With RPBE//rev-vdW-DF2, we obtain for the reaction Ti(N(CH3)2)Cl* → Ti(N(CH3)2)* + Cl* on Al-terminated Al3Ti(110) (remark: this method puts whole depositions too far uphill; the program warned about an electronic state) a reaction energy with each species adsorbed separately of 0.90 eV.
With optB88-vdW//rev-vdW-DF2, we obtain for RuCl4* + SiH3* → RuCl3* + SiH3Cl* on Ru/Si-terminated RuSi(110) (CsCl-type) (remark: this method puts whole depositions too far uphill) a reaction energy with each species adsorbed separately of -0.28 eV.
Calculations on cleavage of fluorine from surface-bound SiCl2F2, with SiCl2F and F both staying adsorbed, on C54-TiSi2(111) terminated by silicon with RPBE//rev-vdW-DF2 (remark: not checked against measurements) yield a reaction energy with each species adsorbed separately of -0.02 eV.
With r2SCAN+rVV10//rev-vdW-DF2, we obtain for WF2(ads) → WF(ads) + F(ads) on Si-terminated tetragonal WSi2(112) (remark: this method puts whole depositions too far uphill) a reaction energy with each species adsorbed separately of -1.45 eV.
Calculations on the decomposition of surface-bound CH3CH(CH3)NCH2 to surface-bound CH3CH(CH3)NCH and hydrogen adatom on Ni(111) with r2SCAN+rVV10//rev-vdW-DF2 (remark: not checked against measurements) yield a reaction energy with each species adsorbed separately of -0.50 eV.
Calculations on the reaction chain-C6* → CCCCC* + C* on Si-terminated CoSi2(111) (chain-C6: a chain of bare carbon atoms) with rev-vdW-DF2 (remark: not checked against measurements; the surface itself rearranges) yield a reaction energy with each species adsorbed separately of 0.95 eV.
With HSE06-D3(BJ)//r2SCAN+rVV10, we obtain for the reaction As (second layer) + Ge (top layer) → As (top layer) + Ge (second layer) (direct exchange between the top two layers; the two bonded atoms swap places directly, with no adatom or vacancy to help) on unpassivated, adsorbate-free Ge(001) surface, 2×1 (2.56 nm² surface cell) (remark: not checked against measurements; its electronic state is in doubt) a ΔE_rxn of -0.48 eV.
Calculations on *SiHN(CH3)2 → *N(CH3)2 + *SiH on the Si-terminated (10-12) facet of NbSi2 with optB88-vdW//rev-vdW-DF2 (remark: not checked against measurements) yield a reaction energy with each species adsorbed separately of -0.43 eV.
Calculations on the decomposition of surface-bound HCN to surface-bound CH and nitrogen adatom on Ru(10-15) with optB88-vdW//rev-vdW-DF2 (remark: not checked against measurements) yield a reaction energy with each species adsorbed separately of -0.40 eV.
With ωB97M-V//r2SCAN+rVV10, we obtain for the reaction SiH3Cl → SiH3* + Cl* (opening one of the surface's Si-Si bonds) on Cl-terminated Si(100)-(2×1), one Cl per surface dimer atom (1.18 nm² supercell) (remark: not checked against measurements) a reaction energy to the adsorbed products, relative to the separated reactants of 1.41 eV.
With RPBE//rev-vdW-DF2, we obtain for the decomposition of surface-bound CH2CHCH2O to surface-bound CH2CHCHO and hydrogen adatom on Cu(111) (remark: not checked against measurements) a reaction energy with each species adsorbed separately of 0.28 eV.
Calculations on the reaction Al(N(CH3)2)2(Cp)* → Al(N(CH3)2)(Cp)* + N(CH3)2* on Al-terminated γ-TiAl(110) with r2SCAN+rVV10//rev-vdW-DF2 (remark: this method puts whole depositions too far uphill; the slab's lower magnetic state isn't used) yield a reaction energy with each species adsorbed separately of -0.32 eV.